DFT results

At<sub>5</sub>GaMg (No. 2)
functional: r²SCAN+rVV10
formation energy per atom: -0.60 eV per atom